Relaxed structures from a DFT study of an O vacancy near the interface of SiO2 on the polar faces of Al0.25Ga0.75N

They can include metastable forms and reference structures, such as a clean host or a free molecule. Learned potentials proposed many of the starting structures, and made any amorphous part.

A reaction's end (Al20Ga59H8N75O72Si33), relaxed in r2SCAN:
267
Lattice="11.4786 0 0 -0.4415 11.4701 0 0.8757 -0.6175 24.9292" pbc="T T T"
N 2.289 8.839 0.445
N 8.487 7.176 0.486
N 4.609 11.068 0.579
N 9.393 4.156 0.685
N 6.231 4.896 0.744
N 3.287 5.72 0.719
N 0.151 6.446 0.704
N 5.414 7.935 0.681
N 1.024 3.394 0.848
N 10.743 9.565 0.841
N 7.771 10.327 0.838
N 1.867 0.418 0.862
N 10.362 1.134 0.93
N 7.214 1.905 0.865
N 4.124 2.698 0.952
Ga 10.283 7.713 1.232
Ga 4.085 9.302 1.212
Ga 6.778 0.085 1.347
Ga 3.731 0.85 1.309
Ga 11.145 4.7 1.339
Ga 8.022 5.408 1.253
Ga 1.911 7.033 1.267
Ga 7.212 8.515 1.302
Al 1.042 10.067 1.277
Ga 9.002 2.393 1.408
Ga 2.777 3.976 1.425
Al 5.011 6.177 1.374
Al 9.473 10.855 1.434
Al 0.582 1.657 1.459
Ga 5.9 3.172 1.499
N 8.027 5.45 3.242
N 10.267 7.722 3.212
N 4.099 9.227 3.218
N 1.094 9.984 3.197
N 6.766 0.088 3.299
N 3.717 0.855 3.284
N 0.618 1.645 3.322
N 11.162 4.69 3.285
N 5 6.22 3.277
N 1.965 7.014 3.256
N 7.152 8.485 3.254
N 9.436 10.795 3.308
N 8.966 2.405 3.351
N 5.902 3.206 3.412
N 2.8 3.998 3.36
Ga 1.941 0.328 3.878
Ga 10.316 1.123 3.931
Ga 4.114 2.653 3.945
Ga 1.024 3.436 3.947
Ga 9.384 4.21 3.925
Al 6.312 4.977 3.921
Al 3.255 5.749 3.908
Ga 0.157 6.482 3.875
Ga 8.508 7.224 3.892
Al 5.417 7.99 3.864
Al 2.375 8.762 3.88
Ga 10.775 9.502 3.862
Ga 7.653 10.274 3.915
Ga 4.565 11.021 3.917
Ga 7.201 1.872 3.968
N 1.932 0.337 5.825
N 6.319 4.972 5.818
N 3.227 5.755 5.812
N 8.518 7.245 5.847
N 5.408 8.026 5.779
N 2.399 8.737 5.81
N 10.77 9.511 5.812
N 10.313 1.11 5.866
N 7.185 1.835 5.904
N 4.108 2.646 5.886
N 0.989 3.442 5.88
N 9.437 4.213 5.873
N 0.181 6.45 5.851
N 7.616 10.307 5.874
N 4.592 11.005 5.886
Al 1.922 6.982 6.423
Ga 9.425 10.777 6.45
Al 6.758 0.084 6.487
Ga 3.694 0.837 6.481
Ga 0.611 1.62 6.473
Ga 8.975 2.396 6.457
Ga 5.892 3.184 6.488
Ga 2.776 3.957 6.457
Al 11.178 4.695 6.455
Ga 8.076 5.462 6.516
Ga 5.005 6.246 6.504
Ga 10.298 7.742 6.459
Ga 7.169 8.504 6.498
Al 4.135 9.252 6.454
Ga 1.051 10.028 6.457
N 11.18 4.663 8.341
N 1.927 6.958 8.327
N 6.754 0.099 8.385
N 3.668 0.878 8.441
N 0.646 1.57 8.418
N 8.973 2.38 8.378
N 5.862 3.22 8.444
N 2.807 3.912 8.394
N 10.274 7.766 8.408
N 4.173 9.225 8.371
N 1.063 10.087 8.425
N 9.434 10.761 8.389
N 8.035 5.439 8.469
N 5.057 6.24 8.502
N 7.128 8.475 8.466
Al 4.114 2.67 8.945
Ga 0.115 6.459 8.944
Ga 2.377 8.755 8.93
Ga 10.305 1.097 8.975
Ga 7.204 1.901 9.028
Ga 1.028 3.385 9.039
Ga 9.414 4.16 9.023
Ga 3.269 5.679 9.035
Ga 7.654 10.275 9.008
Ga 4.556 11.032 9.037
Al 1.951 0.36 9.051
Al 6.321 4.943 9.13
Ga 8.512 7.235 9.107
Ga 10.774 9.531 9.078
Al 5.417 8.002 9.158
N 4.086 2.717 10.784
N 10.296 1.11 10.88
N 9.433 4.093 10.937
N 0.15 6.482 10.868
N 2.356 8.68 10.871
N 7.688 10.28 10.929
N 1.985 0.375 11.005
N 7.254 1.902 10.978
N 0.99 3.297 10.985
N 3.199 5.71 11.024
N 8.534 7.236 11.049
N 4.524 11.006 11.034
N 6.325 4.919 11.084
N 10.822 9.569 11.081
Al 1.871 6.943 11.199
N 5.338 8.067 11.156
Ga 6.788 0.103 11.535
Ga 3.796 0.989 11.495
Ga 11.199 4.665 11.521
Ga 9.429 10.823 11.537
Al 0.545 1.528 11.565
Al 9.018 2.357 11.562
Ga 5.824 3.077 11.582
Ga 1.17 10.039 11.593
Ga 2.746 3.879 11.662
Ga 8.164 5.4 11.668
Ga 10.327 7.731 11.747
Ga 7.215 8.528 11.696
Al 3.934 9.317 11.693
Ga 4.981 6.194 11.787
O 5.106 1.996 13.042
O 11.704 0.928 13.177
H 2.788 3.751 13.179
O 2.661 9.697 13.161
O 6.926 -0.099 13.305
O 9.303 2.114 13.256
O 11.411 5.141 13.258
H 10.535 7.847 13.26
O 8.716 5.269 13.382
O 7.522 8.891 13.468
O 5.032 5.931 13.599
O 9.076 11.02 13.758
Si 10.29 1.062 13.966
Si 7.494 10.385 14.057
Si 10.108 5.234 14.189
Si 5.247 2.287 14.649
O 3.423 7.676 14.59
Si 3.014 9.223 14.739
O 6.432 3.416 14.787
Si 4.211 6.294 14.936
O 4.341 10.087 14.989
O 3.777 2.727 15.16
O 10.185 3.984 15.208
O 3.005 5.232 15.222
O 10.13 6.538 15.191
O 10.643 1.443 15.496
O 5.663 1.038 15.569
O 6.913 10.45 15.58
O 1.187 3.214 15.652
Si 2.711 3.75 15.811
O 7.812 5.537 15.929
O 1.898 9.334 15.915
Si 5.382 10.94 15.883
Si 11.103 2.939 15.995
Si 7.182 4.023 16.098
O 5.139 6.456 16.292
Si 8.984 6.64 16.31
O 8.636 8.23 16.548
O 8.204 2.951 16.748
O 10.977 9.486 16.768
O 6.003 4.191 17.207
Si 1.023 9.185 17.322
O 2.979 3.812 17.384
Si 9.483 9.33 17.407
O 4.922 10.648 17.394
H 3.704 7.934 17.547
O 10.692 3.064 17.569
H 3.953 8.626 17.626
Si 5.649 5.701 17.671
O 8.647 10.707 17.66
O 9.529 6.172 17.766
Si 9.143 2.943 18.083
O 1.5 10.428 18.305
O 6.968 6.246 18.497
Si 3.108 4.683 18.719
O 4.429 5.63 18.719
O 1.854 5.716 18.81
Si 5.397 -0.353 18.94
O 8.993 1.566 18.891
Si 8.481 5.759 18.938
O 9.828 8.857 18.922
Si 8.514 0.037 18.982
O 4.513 1.003 19.118
O 8.642 4.145 19.066
O 6.934 0.016 19.194
Si 1.349 7.237 19.152
Si 1.7 -0.365 19.779
O 3.291 3.512 19.821
O 4.455 9.834 19.821
O 2.087 1.202 19.901
O 2.566 7.949 19.966
Si 3.547 1.929 20.066
O 11.59 6.935 20.215
Si 9.957 9.831 20.226
O 11.197 10.858 20.167
O 8.935 6.477 20.307
O 8.662 10.774 20.307
Si 3.27 9.191 20.732
O 2.168 10.367 20.895
Si 10.22 7.132 21.056
O 10.08 8.719 21.371
O 4.293 1.939 21.502
O 5.764 -0.226 22.075
O 3.642 8.669 22.232
Si 5.216 1.19 22.581
O 10.129 6.462 22.569
O 5.349 4.205 23.224
O 1.555 7.314 23.235
O 6.145 8.652 23.157
O 11.483 4.268 23.286
O 2.75 4.709 23.341
O 10.183 1.917 23.381
O 6.426 1.953 23.357
O 8.778 4.116 23.38
O 7.398 6.263 23.386
O 1.533 0.879 23.489
O 4.674 6.622 23.538
Si 2.7 8.382 23.545
Ga 6.003 10.395 23.51
O 8.194 -0.558 23.558
O 8.732 8.329 23.567
O 10.327 10.355 23.615
O 4.111 0.673 23.729
Ga 7.014 3.728 23.723
Ga 1.184 5.576 23.678
Si 8.962 6.743 23.669
O 2.003 9.863 23.676
Si 10.203 3.462 23.797
Si 4.2 5.086 23.845
Si 6.149 7.247 23.831
Ga 11.269 0.597 23.881
Si 2.705 -0.05 24.029
Si 8.854 9.859 23.994
H 11.564 9.038 24.749
H 8.056 1.26 24.768
H 1.928 2.766 24.751
H 5.094 2.121 24.867

A reaction's end (Al20Ga59H8N75O72Si33), relaxed in r2SCAN:
267
Lattice="11.4786 0 0 -0.4415 11.4701 0 0.8757 -0.6175 24.9292" pbc="T T T"
N 2.227 8.852 0.412
N 8.395 7.217 0.516
N 4.547 11.07 0.565
N 9.319 4.169 0.66
N 6.165 4.901 0.728
N 3.216 5.719 0.708
N 0.073 6.451 0.667
N 5.34 7.937 0.681
N 1.81 0.417 0.815
N 7.15 1.91 0.84
N 0.959 3.4 0.818
N 10.688 9.575 0.803
N 7.707 10.322 0.791
N 10.299 1.137 0.896
N 4.058 2.706 0.935
Ga 7.951 5.417 1.239
Ga 1.835 7.037 1.227
Ga 10.219 7.725 1.206
Ga 4.013 9.307 1.194
Ga 6.722 0.093 1.316
Ga 3.669 0.857 1.284
Ga 11.076 4.705 1.303
Ga 7.126 8.536 1.315
Al 0.982 10.073 1.252
Al 0.521 1.659 1.417
Ga 8.937 2.399 1.371
Ga 2.707 3.979 1.409
Al 4.94 6.176 1.362
Al 9.408 10.859 1.392
Ga 5.836 3.174 1.479
N 7.96 5.458 3.222
N 1.899 7.021 3.223
N 10.201 7.731 3.182
N 7.08 8.5 3.249
N 4.032 9.236 3.194
N 1.028 9.994 3.166
N 6.701 0.099 3.265
N 3.653 0.866 3.256
N 0.556 1.655 3.284
N 8.897 2.416 3.315
N 2.735 4.005 3.342
N 11.095 4.697 3.254
N 4.933 6.226 3.263
N 9.365 10.803 3.267
N 5.835 3.214 3.391
Ga 1.878 0.339 3.845
Ga 0.091 6.49 3.837
Al 5.345 7.998 3.847
Al 2.309 8.769 3.848
Ga 10.705 9.513 3.824
Ga 10.248 1.134 3.882
Ga 7.137 1.881 3.942
Ga 4.05 2.663 3.926
Ga 0.958 3.447 3.917
Ga 9.318 4.217 3.896
Al 6.247 4.983 3.9
Al 3.187 5.757 3.883
Ga 8.441 7.231 3.862
Ga 7.584 10.291 3.891
Ga 4.501 11.031 3.887
N 1.869 0.35 5.788
N 10.24 1.127 5.814
N 9.371 4.223 5.845
N 6.258 4.979 5.795
N 3.164 5.761 5.792
N 0.117 6.458 5.813
N 8.45 7.249 5.811
N 5.342 8.035 5.757
N 2.336 8.745 5.772
N 10.694 9.52 5.769
N 7.541 10.326 5.841
N 4.526 11.018 5.848
N 7.118 1.847 5.878
N 4.046 2.662 5.871
N 0.929 3.462 5.854
Ga 0.536 1.631 6.415
Ga 8.906 2.406 6.432
Ga 2.717 3.967 6.436
Al 11.108 4.71 6.42
Al 1.855 6.993 6.38
Ga 10.229 7.744 6.41
Al 4.072 9.271 6.429
Ga 0.981 10.034 6.402
Ga 9.35 10.799 6.397
Al 6.681 0.099 6.471
Ga 3.635 0.844 6.456
Ga 5.836 3.196 6.472
Ga 8.011 5.47 6.495
Ga 4.949 6.254 6.471
Ga 7.112 8.518 6.458
N 0.564 1.6 8.347
N 11.108 4.681 8.311
N 1.862 6.965 8.287
N 4.114 9.242 8.337
N 9.351 10.79 8.324
N 6.669 0.123 8.362
N 3.607 0.904 8.401
N 8.904 2.396 8.353
N 5.808 3.239 8.434
N 2.757 3.932 8.412
N 10.202 7.752 8.352
N 7.085 8.487 8.415
N 0.982 10.084 8.356
N 7.968 5.444 8.452
N 5.007 6.243 8.473
Ga 10.236 1.109 8.943
Al 4.082 2.66 8.901
Ga 11.532 6.474 8.92
Ga 2.32 8.77 8.863
Al 1.879 0.384 8.98
Ga 7.142 1.907 9.027
Ga 0.936 3.391 8.951
Ga 9.343 4.168 9.008
Ga 3.219 5.738 8.969
Ga 10.661 9.532 8.97
Ga 7.572 10.301 8.963
Al 6.269 4.951 9.143
Ga 8.448 7.238 9.08
Al 5.38 8.017 9.095
Ga 4.468 11.065 9.106
N 1.786 0.358 10.818
N 10.223 1.136 10.847
N 4.08 2.775 10.796
N 11.578 6.484 10.843
N 2.285 8.705 10.812
N 9.385 4.102 10.926
N 7.631 10.3 10.87
N 7.199 1.913 10.975
N 0.941 3.317 10.955
N 8.479 7.224 11.025
N 5.345 8.021 11.041
N 10.667 9.527 10.953
N 4.494 10.963 11.035
H 3.769 1.838 11.067
N 6.284 4.923 11.125
N 3.156 5.758 11.054
Al 1.797 6.992 11.221
Ga 0.993 10.069 11.195
Ga 2.676 3.941 11.251
Ga 6.692 0.091 11.494
Al 0.507 1.501 11.476
Ga 11.133 4.686 11.513
Ga 9.359 10.844 11.484
Al 8.964 2.361 11.562
Ga 7.179 8.556 11.633
Al 3.979 9.254 11.575
Ga 5.831 3.08 11.683
Ga 8.146 5.412 11.705
Ga 10.251 7.743 11.71
Ga 4.993 6.25 11.81
Ga 3.617 0.403 12.806
O 11.748 1.075 13.136
O 3.176 9.267 13.147
O 11.499 5.089 13.243
H 10.52 7.852 13.214
O 6.986 0.015 13.268
O 9.312 2.187 13.257
O 5.173 2.346 13.257
O 8.83 5.306 13.392
O 7.545 8.973 13.385
O 5.018 6.351 13.636
O 9.155 11.081 13.602
Si 10.341 1.139 13.914
Si 7.575 10.473 13.959
Si 10.217 5.22 14.215
Si 3.305 9.263 14.762
Si 5.384 2.415 14.868
O 6.582 3.519 14.981
O 3.156 5.186 15.041
O 4.633 10.127 15.005
Si 4.285 6.383 15.076
O 10.305 6.524 15.212
O 10.316 3.989 15.264
O 3.435 7.751 15.281
O 10.713 1.447 15.46
O 2.015 9.944 15.489
O 7.181 10.576 15.526
O 3.959 2.806 15.564
O 5.82 1.076 15.673
O 1.319 3.195 15.718
Si 2.79 3.868 15.928
Si 5.646 10.972 15.928
Si 11.217 2.903 16.028
O 8.026 5.538 16.049
Si 7.386 4.04 16.272
O 5.301 6.354 16.378
Si 9.211 6.642 16.384
O 10.997 9.89 16.454
O 8.877 8.235 16.576
O 8.372 2.898 16.849
Si 1.105 9.684 16.823
H 1.332 8.307 17.254
Si 9.695 9.429 17.325
O 6.253 4.195 17.428
O 2.802 4.386 17.445
O 5.332 10.463 17.42
O 10.834 2.937 17.62
O 8.743 10.678 17.732
Si 5.863 5.722 17.789
O 9.754 6.168 17.839
O 1.555 10.696 18.03
Si 9.298 2.854 18.187
H 1.025 6.543 18.394
O 7.198 6.288 18.578
O 4.652 5.676 18.85
O 10.309 8.916 18.753
Si 3.492 4.539 18.886
O 9.063 1.493 19.025
Si 8.698 5.738 18.997
Si 5.243 10.726 19.01
Si 8.702 -0.083 19.123
O 8.855 4.12 19.127
O 4.732 0.536 19.204
O 4.1 3.11 19.239
O 7.156 -0.299 19.454
Si 1.916 -0.341 19.599
Si 1.57 6.457 19.745
O 2.339 1.209 19.815
O 4.686 9.384 19.768
Si 3.891 1.691 19.936
O 2.395 5.072 19.94
O 2.555 7.724 19.98
Si 10.33 9.738 20.163
O 11.469 10.873 20.158
O 8.986 10.605 20.349
O 9.141 6.453 20.373
Si 3.369 8.961 20.64
O 2.418 10.26 20.576
O 11.814 6.343 20.803
Si 10.402 6.969 21.241
O 10.512 8.582 21.267
O 4.426 1.943 21.432
O 5.693 -0.281 22.086
O 3.612 8.574 22.204
Si 5.225 1.169 22.58
O 10.125 6.433 22.762
O 5.268 4.133 23.245
O 6.09 8.632 23.16
O 8.71 4.093 23.345
O 11.447 4.207 23.269
O 2.68 4.717 23.327
O 1.481 7.334 23.251
O 6.435 1.912 23.366
O 10.098 1.899 23.374
O 7.349 6.263 23.408
O 8.13 -0.549 23.529
O 1.478 0.891 23.46
O 4.64 6.576 23.518
Si 2.645 8.39 23.509
O 8.695 8.355 23.451
Ga 5.95 10.369 23.52
Ga 1.099 5.574 23.624
O 2.004 9.899 23.565
O 10.274 10.357 23.572
O 4.054 0.737 23.693
Ga 6.96 3.705 23.713
Si 8.883 6.784 23.723
Ga 11.216 0.598 23.84
Si 10.134 3.45 23.77
Si 4.134 5.058 23.836
Si 6.085 7.23 23.835
Si 8.797 9.87 23.945
Si 2.666 -0.027 23.982
H 7.982 1.27 24.743
H 1.867 2.782 24.722
H 11.51 9.039 24.71
H 5.011 2.137 24.851

A reaction's end (Al20Ga59H8N75O72Si33), relaxed in r2SCAN:
267
Lattice="11.4786 0 0 -0.4415 11.4701 0 0.8757 -0.6175 24.9292" pbc="T T T"
N 2.304 8.828 0.445
N 8.502 7.164 0.48
N 4.624 11.057 0.58
N 9.409 4.147 0.683
N 6.245 4.885 0.744
N 3.299 5.709 0.719
N 0.166 6.437 0.705
N 5.428 7.924 0.68
N 1.038 3.386 0.847
N 10.758 9.555 0.841
N 7.788 10.318 0.839
N 1.883 0.409 0.86
N 10.377 1.124 0.927
N 7.229 1.896 0.865
N 4.138 2.687 0.951
Ga 10.297 7.703 1.231
Ga 4.099 9.291 1.212
Ga 6.794 0.075 1.345
Ga 3.746 0.84 1.311
Ga 11.16 4.691 1.341
Ga 8.037 5.398 1.251
Ga 1.925 7.023 1.27
Ga 7.226 8.505 1.299
Al 1.057 10.057 1.276
Ga 9.018 2.384 1.407
Ga 2.791 3.966 1.428
Al 5.024 6.167 1.374
Al 9.489 10.846 1.435
Al 0.598 1.648 1.457
Ga 5.913 3.162 1.499
N 8.041 5.44 3.24
N 10.281 7.712 3.211
N 4.111 9.215 3.217
N 1.107 9.975 3.196
N 6.779 0.077 3.295
N 3.731 0.846 3.286
N 0.632 1.638 3.319
N 8.982 2.396 3.349
N 11.177 4.681 3.287
N 5.01 6.21 3.275
N 1.978 7.004 3.258
N 7.164 8.475 3.252
N 9.45 10.787 3.308
N 5.914 3.196 3.413
N 2.813 3.989 3.362
Ga 1.951 0.319 3.876
Ga 10.333 1.114 3.933
Ga 9.399 4.202 3.927
Al 6.324 4.971 3.916
Al 3.267 5.739 3.913
Ga 0.169 6.473 3.88
Ga 8.52 7.215 3.889
Al 5.428 7.978 3.866
Al 2.386 8.751 3.883
Ga 10.788 9.493 3.861
Ga 7.667 10.263 3.914
Ga 4.579 11.008 3.912
Ga 7.217 1.86 3.959
Ga 4.124 2.645 3.95
Ga 1.037 3.427 3.953
N 1.938 0.329 5.82
N 6.329 4.97 5.81
N 3.235 5.744 5.817
N 8.528 7.239 5.843
N 5.416 8.012 5.78
N 2.408 8.727 5.813
N 10.78 9.503 5.81
N 10.331 1.101 5.868
N 7.202 1.82 5.893
N 4.119 2.638 5.896
N 1.002 3.435 5.884
N 9.45 4.205 5.875
N 0.191 6.44 5.857
N 7.628 10.297 5.873
N 4.607 10.99 5.878
Al 1.934 6.971 6.436
Ga 9.437 10.769 6.45
Al 6.77 0.072 6.482
Ga 3.702 0.814 6.462
Ga 0.627 1.617 6.488
Ga 8.99 2.384 6.451
Ga 5.92 3.178 6.462
Ga 2.781 3.954 6.476
Al 11.192 4.685 6.467
Ga 8.084 5.457 6.511
Ga 5.008 6.233 6.516
Ga 10.307 7.735 6.458
Ga 7.177 8.494 6.497
Al 4.145 9.24 6.456
Ga 1.06 10.021 6.457
N 1.935 6.946 8.339
N 6.761 0.09 8.384
N 3.678 0.849 8.414
N 0.663 1.573 8.435
N 8.986 2.367 8.37
N 5.898 3.211 8.41
N 2.826 3.895 8.419
N 11.197 4.653 8.353
N 10.275 7.766 8.405
N 4.18 9.214 8.373
N 1.069 10.085 8.423
N 9.44 10.756 8.388
N 8.037 5.437 8.462
N 5.054 6.224 8.512
N 7.129 8.467 8.464
Al 4.155 2.633 8.842
Ga 0.119 6.459 8.936
Ga 2.38 8.75 8.93
Ga 10.32 1.092 8.975
Ga 7.222 1.889 9.019
Ga 9.415 4.152 9.001
Ga 7.66 10.265 9.004
Ga 4.562 11.019 9.037
Al 1.963 0.356 9.056
Ga 1.055 3.383 9.112
Al 6.322 4.934 9.122
Ga 3.27 5.656 9.111
Ga 8.514 7.232 9.104
Ga 10.784 9.529 9.077
Al 5.418 7.987 9.163
N 4.226 2.616 10.682
N 10.289 1.095 10.879
N 9.384 4.093 10.911
N 0.138 6.497 10.86
N 2.346 8.706 10.867
N 7.685 10.269 10.927
N 1.989 0.392 11.014
N 7.27 1.883 10.977
N 0.922 3.299 11.048
H 3.577 3.345 10.969
N 8.527 7.236 11.049
N 4.522 11.008 11.04
N 6.303 4.913 11.085
N 3.183 5.734 11.083
N 10.826 9.575 11.079
Al 1.87 6.963 11.181
N 5.34 8.065 11.157
Ga 6.792 0.087 11.532
Ga 3.789 0.977 11.545
Ga 11.13 4.684 11.461
Ga 9.425 10.814 11.521
Al 0.529 1.527 11.574
Al 9.028 2.351 11.557
Ga 5.882 3.07 11.589
Ga 8.134 5.404 11.647
Ga 1.17 10.053 11.62
Ga 10.324 7.742 11.736
Ga 7.203 8.522 11.701
Al 3.935 9.31 11.67
Ga 4.938 6.182 11.805
Ga 2.258 4.037 12.539
O 5.041 1.997 13.022
O 11.697 0.895 13.183
O 11.402 5.122 13.228
H 10.535 7.853 13.249
O 2.588 9.726 13.164
O 6.935 -0.074 13.307
O 9.318 2.117 13.252
O 8.703 5.206 13.351
O 7.508 8.901 13.471
O 5.087 5.981 13.634
O 9.066 11.019 13.797
Si 10.287 1.053 13.972
Si 7.484 10.393 14.067
Si 10.086 5.227 14.162
O 3.352 7.656 14.52
Si 5.21 2.264 14.639
Si 2.988 9.214 14.715
O 6.395 3.395 14.756
Si 4.216 6.337 14.938
O 4.351 10.042 14.91
O 10.056 6.564 15.113
O 3.748 2.702 15.171
O 10.19 4.01 15.211
O 3.06 5.217 15.222
O 5.618 1.006 15.546
O 10.64 1.46 15.498
O 6.884 10.445 15.586
O 1.183 3.226 15.655
Si 2.712 3.75 15.824
O 7.746 5.583 15.869
Si 5.339 10.903 15.856
Si 11.095 2.953 15.996
O 1.965 9.305 15.972
Si 7.128 4.065 16.05
H 0.944 6.137 16.088
O 5.071 6.593 16.331
Si 8.936 6.665 16.255
O 8.631 8.258 16.521
O 8.161 3.017 16.721
H 0.615 5.881 16.699
O 11.014 9.437 16.744
O 5.929 4.265 17.13
Si 1.047 9.164 17.349
O 4.815 10.587 17.344
O 2.951 3.831 17.398
Si 9.512 9.336 17.373
O 10.66 3.087 17.561
O 8.711 10.738 17.597
Si 5.609 5.765 17.659
O 9.489 6.169 17.702
Si 9.102 2.976 18.053
O 1.481 10.427 18.322
O 6.948 6.274 18.473
Si 3.108 4.681 18.745
O 4.413 5.65 18.729
O 8.932 1.589 18.835
Si 5.375 -0.392 18.881
Si 8.511 0.043 18.902
O 1.843 5.69 18.897
Si 8.462 5.78 18.903
O 9.837 8.88 18.898
O 8.608 4.167 19.05
O 6.928 -0.042 19.051
O 4.519 0.98 19.092
Si 1.37 7.236 19.173
Si 1.699 -0.374 19.801
O 3.325 3.491 19.818
O 4.47 9.825 19.815
O 2.105 1.188 19.92
O 2.619 7.94 19.938
Si 3.573 1.906 20.059
O 11.596 6.993 20.227
Si 9.939 9.852 20.207
O 8.648 10.805 20.244
O 11.194 10.863 20.196
O 8.941 6.497 20.262
Si 3.293 9.181 20.73
O 2.173 10.34 20.898
Si 10.204 7.155 21.042
O 10.017 8.738 21.354
O 4.332 1.918 21.486
O 5.79 -0.244 22.074
O 3.657 8.655 22.229
O 10.12 6.465 22.543
Si 5.242 1.173 22.577
O 5.359 4.187 23.227
O 1.57 7.306 23.232
O 6.155 8.639 23.155
O 11.488 4.275 23.28
O 2.762 4.695 23.34
O 6.448 1.94 23.355
O 10.206 1.911 23.375
O 8.791 4.107 23.38
O 7.407 6.25 23.383
O 1.55 0.867 23.486
O 4.686 6.608 23.537
Si 2.716 8.371 23.544
Ga 6.022 10.381 23.514
O 8.212 -0.569 23.557
O 8.739 8.318 23.576
O 10.345 10.343 23.614
O 4.129 0.663 23.72
Ga 7.027 3.716 23.724
Ga 1.201 5.568 23.679
Si 8.97 6.732 23.664
O 2.022 9.853 23.675
Si 10.219 3.456 23.794
Si 4.212 5.072 23.846
Si 6.16 7.235 23.831
Ga 11.286 0.586 23.878
Si 2.724 -0.06 24.027
Si 8.872 9.849 23.996
H 11.578 9.03 24.749
H 8.07 1.252 24.768
H 1.944 2.76 24.75
H 5.104 2.111 24.866
